{"compound": "Hf4CN2", "space_group": "I-4m2", "system": "(100) surface plane, d_slab = 11.3 Å", "method": "PET-OMAD-S (machine-learned potential)", "surface energy [J/m2]": 1.63}
{"compound": "K2PtCl6-type Rb2TiCl6", "system": "(111) surface plane, d_slab = 11.4 Å", "method": "DFT (LDA)", "remark": "doubtful: it includes the strain energy of another functional's geometry", "surface energy [J/m2]": 0.15}